DFT results

crystal	space group	case	theory	remark	result
Al(CH3)2BrCl* ⟶ Al(CH3)2Cl* + Br* at the Al-terminated (110) facet of γ-phase TiAl	-	-	RPBE//rev-vdW-DF2	-	barrier height from the adsorbed reactant to the transition state 0.64 eV
AlHF2(a) → AlF2(a) + H(a) on IrAl(110)-Al/Ir	-	-	rev-vdW-DF2	this method missed its lab check; a bond is so stretched that an adsorbate may be little more than its pieces	barrier height from the adsorbed reactant to the transition state 0.19 eV
bare (111)-oriented copper surface	-	N atom (bonded to H and 2 C, and to Cu of the surface) of intact adsorbed HNMe2, adsorbed at an areal density of 1.14/nm²	RPBE ΔSCF on r2SCAN+rVV10 geometries	its lab check passed, but had no case like this	Fermi-referenced N 1s XPS binding energy calibrated to a single measured peak 399.89 eV
Al3Ni	Pnma, No. 62	0.2 at.% Al-rich	PBEsol + dilute-defect thermodynamics	the same calculation in r2SCAN missed its lab check on diffusion in compounds	Ea,eff(V_Al, ∥b, 300 °C), formation + migration 2.46 eV; Ea,eff(V_Ni, ∥b, 300 °C), formation + migration 2.28 eV; apparent activation energy for b-axis diffusion at 300 °C, Al interstitial mechanism, formation plus migration 2.15 eV; apparent activation energy for b-axis diffusion at 300 °C, Ni interstitial mechanism, formation plus migration 3.00 eV
gaseous borane (BH3)	-	B atom (bonded to 3 H), isolated molecule	r2SCAN+rVV10	-	r(B-H) 1.19 Å
InGaZnO4	P2/m, No. 10	substitutional Al impurity at the Ga site adjacent to interstitial F, Ga and Zn ordered in rows, charge 0, spin 1/2, about C1 symmetry, nucleus: Ga with 5 O at 1.87 to 2.14 Å, 3.44 Å from the atom with the most spin	HSE06	the isotropic part lacks core polarization	gallium-69 contact hyperfine constant -33.0 MHz; b(⁶⁹Ga) (axial hf term, A∥ = a + 2b) 0.86 MHz
a 2-atom Pt cluster on TiN(111), with a full layer of NH in the places of the next N	-	lowest form found, unreacted with the surface	PBEsol	the same calculation in r2SCAN+rVV10 missed its lab check; rests on an intact structure that is metastable against reacting with the surface; an idealized termination	cluster binding energy per atom vs. separated adatoms on the surface (positive = bound) 0.66 eV; detachment energy of one atom to an isolated adatom 1.33 eV; E/atom above the bulk metal 3.10 eV
CH3NCCH2 adsorbed on Si-terminated IrSi(011) (axes b < a < c)	-	-	r2SCAN+rVV10//rev-vdW-DF2	the same calculation in rev-vdW-DF2 missed its lab check	chemisorption or physisorption energy (negative if bound) -3.08 eV; ΔE_form with CH4, NH3 and H2 gases as the energy reference 2.61 eV
indium zinc oxide (amorphous, 5 In per 1 Zn)	-	O atom (bonded to 3 In; 3.10 Å from the defect) at interstitial H (charge -1; as a hydroxyl; nearest metals In at 2.6 Å, In at 2.7 Å, In at 2.8 Å, In at 2.9 Å and In at 2.9 Å)	r²SCAN	such values missed their lab check; a learned potential made the glass; it may ionize in a larger cell; metals trap two of the electrons, and in HSE06 such forms are almost never as stable as charge +1; includes a lasting rearrangement of the glass	¹⁷O quadrupole coupling C_Q (eQV_zz/h) 4.08 MHz; electric field gradient asymmetry parameter 0.18
reaction (Cp)* → CHCHCHCHCH* on Si-terminated hexagonal MoSi2(10-11)	-	-	rev-vdW-DF2	not checked against measurements	reaction energy relative to isolated adsorbed species, without coadsorbate interactions -0.56 eV
water attack on cluster-modeled SiO2 (SiF3-OSi(OH)F2) with Si-O bond rupture in aqueous solution	-	associative mechanism, in pure water, 3 extra water molecules treated explicitly	LC-ωPBE-D3(BJ)/SMD//B3LYP-D4	this method missed its lab check	reactant-complex free energy at 25 °C, referenced to the free reactants 15.2 kJ mol⁻¹; relative free energy ΔG of the adduct IM1 at 25 °C (separated reactants taken as zero) -9.7 kJ mol⁻¹; G_rel of the 2nd TS (H transfer, 25 °C, reference: reactants at infinite separation) -6.5 kJ mol⁻¹; G_rel of intermediate 2 (adduct, 25 °C, reference: reactants at infinite separation) -11.2 kJ mol⁻¹; Gibbs free energy change from the isolated reactants to the third transition state (coupled Si-O cleavage and H transfer) at 25 °C 18.2 kJ mol⁻¹; Gibbs energy ΔG of the post-reactive complex relative to the reactants at infinite separation (25 °C) 4.0 kJ mol⁻¹
amorphous SiO2 with 4.1 OH per nm²	-	reaction O-H* + HfCl4 → O-HfCl3* + HCl at a full inhibitor layer of butylphosphonic acid (bound by BuPO3H2 + OH* → PC4H10O3* + H2O; 3.4 per nm²), less one molecule per cell,, 1.45 nm² cell, gas at 10 Pa	transition-state theory on rev-vdW-DF2//r2SCAN+rVV10	not checked against measurements; one patch of a glass that a learned potential made; the slab has a lower form; with estimated vibrations	common logarithm of the net per-site reaction rate in s⁻¹ at 150 °C, competition from other reactions ignored -1.0; common logarithm of the net per-site reaction rate in s⁻¹ at 250 °C, competition from other reactions ignored 1.7; common logarithm of the net per-site reaction rate in s⁻¹ at 350 °C, competition from other reactions ignored 3.4
Hf5CuPb3	P6_3/mcm, No. 193	after r2SCAN structural relaxation	HSE06	-	specific Sharvin conductance, (0001) plane 0.584 ×10¹⁵ S/m²; specific Sharvin conductance, (10-10) plane 0.252 ×10¹⁵ S/m²; specific Sharvin conductance, (11-20) plane 0.253 ×10¹⁵ S/m²; specific Sharvin conductance, (10-11) plane 0.490 ×10¹⁵ S/m²
reaction Ta(N(CH3)2)N* → TaN* + N(CH3)2* on N-terminated ε-TaN(10-11)	-	-	harmonic transition-state theory on RPBE//rev-vdW-DF2	-	lg(k_fwd/s⁻¹) at 200 °C 1.9; lg(k_fwd/s⁻¹) at 300 °C 3.8; lg(k_fwd/s⁻¹) at 400 °C 5.0; log10(k_rev/s⁻¹) at 300 °C, per site at unit coverages 7.2
hydroxylated monoclinic HfO2(-111) surface (2.3 terminal OH/nm², 2.3 bridging OH/nm²)	-	surface Hf atom (bonded to 6 O, and to Cl of the adsorbate; 1.8 Å below the adsorbate-free surface's top heavy atom; one of 3 alike) beside reacted HfCl4 (split into Cl3Hf (on Hf and O) and Cl (on Hf)), adsorbed at an areal density of 0.76/nm²	PBEsol ΔSCF on r2SCAN+rVV10 geometries	its lab check passed, but had no case like this; its calibration, in a metal, may not carry over; other products may be lower; less sure for a transition metal in a compound	binding energy Eb of the hafnium 4f7/2 level with respect to the vacuum level of the surface without adsorbates (calibrated to one measured line) 21.06 eV
polar orthorhombic (Pca21) ZrO2 with Nd on 12.5% of the cation sites and compensating vacancies on 3.12% of the O sites	-	stress-free, one quasi-random Zr28Nd4O62 cell	HSE06	not checked against measurements; the polar phase is strongly distorted	direction-averaged optical permittivity 4.57
gas-phase reaction Sb(NH2)3 → Sb(NH2)2 + NH2	-	-	ωB97M-V//PBE0-D3(BJ)	not checked against measurements	bond strength as the dissociation enthalpy at T = 298 K 288.6 kJ mol⁻¹; reaction free energy at 298 K and 1 bar 239 kJ mol⁻¹; reaction free energy at 500 K and 1 bar 206 kJ mol⁻¹; reaction free energy at 700 K and 1 bar 173 kJ mol⁻¹
Cu_6 adsorbed on pristine CoSi2(111) with an outermost Si-Co-Si trilayer	-	best structure from the search, no reaction with the substrate	RPBE	the same calculation in r2SCAN+rVV10 missed its lab check	cluster binding energy per atom vs. separated adatoms on the surface (positive = bound) -0.52 eV; E/atom above the bulk metal -0.09 eV; cohesive energy per atom of the adsorbed cluster, including its bonding to the surface, vs. free atoms (positive = bound) 3.12 eV; E_frag (3 + 3 atoms, fragments adsorbed) -0.48 eV
Ga-O bond-breaking reaction in aqueous etching of Ga silicate by the F⁻ ion (cluster model Ga(OH)2(H2O)-OSi(OH)3)	-	explicit solvation by 3 further H2O, 1 mol dm⁻³ etchant, mechanism in which the metal first coordinates the new ligand	PBE0-D3(BJ)/SMD//B3LYP-D4	this method missed its lab check; includes the metal's uptake of water; the metal may hold too few waters; forms with a further bridge, which can be much lower, were left out	reactant-complex free energy at 25 °C, referenced to the free reactants -15.9 kJ mol⁻¹; ΔG‡(TS1) vs. separated reactants (Ga–F formation, 25 °C) 9.2 kJ mol⁻¹; relative free energy ΔG of IM1 at 25 °C (bond still intact, new ligand other than water at the metal centre, separated reactants taken as zero) -35.0 kJ mol⁻¹; Gibbs free energy of TS2 (2 H transfers) relative to the separated reactants at 25 °C 19.4 kJ mol⁻¹; ΔG of the second intermediate vs. separated reactants (bond intact, new ligand other than H2O on the metal, 25 °C) -3.7 kJ mol⁻¹; ΔG(TS3, Ga–O cleavage) vs. separated reactants at 25 °C -4.8 kJ mol⁻¹
N-adsorbed Ni(100) (θ = 8.3 N/nm², initially adsorbate-free surface)	-	lateral cell area of 0.96 nm²	r2SCAN+rVV10	its electronic state is in doubt	avg. Bader partial charge prior to modification, surface Ni binding 2 added N -0.01 e; average Bader charge on surface Ni atoms with 2 added N, after surface modification 0.46 e; avg. Ni-Ni back bond length, surface before modification, intact bonds, surface Ni with 2 added N 2.428 Å; mean bond distance from surface Ni carrying 2 added N to its back-bonded Ni neighbors, intact bonds, after modification 2.487 Å
reaction Ir(acac)(CO)2(g) → Ir(s) + 3/2 C2H4(g) + 4 CO(g) + 1/2 H2(g)	-	acac: acetylacetonate	RPBE//rev-vdW-DF2	this method missed its lab check, putting depositions too far uphill	reaction energy (electronic) 4.14 eV; reaction free energy at 200 °C with each gas at 1 bar 0.07 eV; reaction free energy at 300 °C with each gas at 1 bar -0.68 eV; reaction free energy at 400 °C with each gas at 1 bar -1.42 eV
the gas-phase reaction SiH2I2 + HF → SiHFI2 + H2	-	-	ωB97M-V//PBE0-D3(BJ) in PySCF	not checked against measurements; the barrier from the reactants' complex may be much higher	HTS − ΣH(separated reactants) at 298 K, one step 128.3 kJ mol⁻¹
single gas-phase pair of neutral Li and Cl atoms	-	lowest electronic state found, classical scattering, repulsive part of the potential, vs. center-of-mass energy	scalar-relativistic Hartree-Fock	not checked against measurements	momentum-transfer cross section at 100 eV 1.53 Å²; momentum-transfer cross section at 300 eV 0.699 Å²; momentum-transfer cross section at 1000 eV 0.261 Å²; momentum-transfer cross section at 3000 eV 0.0817 Å²
zinc-blende InP	F-43m	H on P's site, charge +2, H relaxed off the site, no free-carrier scattering, 1e20 defects/cm³	HSE06 (partly with r2SCAN force constants) + T-matrix and Boltzmann transport	the same calculation in r2SCAN missed its lab check on dopants that give free carriers; the defect's scattering is probably a little low	loss of lattice thermal conductivity (LTC) at 300 K 77 %; 300 K thermal resistivity rise due to defects 47 m K/kW